First-principles data

We ran GAM on Sn substituting for Zn in ZnTe in F-43m (1 in 16) (remark: doubtful) and found that its ΔE_sub is 1.1 eV.

When an Al-on-In substitution (AlIn) in Cu2InGaTe4 in I-42m (1/4 substitution) is calculated with SCAN (remark: doubtful: it includes the strain energy of another functional's geometry), the ΔE_sub is -0.2 eV.

When an Ag-on-Ir substitution (AgIr) (site 1 of 3) in Ir5Al in Cmmm (1/30 substitution) is calculated with LDA (remark: doubtful: it includes the strain energy of another functional's geometry), the ΔE_sub is 1.1 eV.

When Au substituting for Pd (site 2 of 3) in Ca4Pd3Sb8 in P-4m2 (1 in 6) is calculated with r2SCAN, the ΔE_sub is 0.7 eV.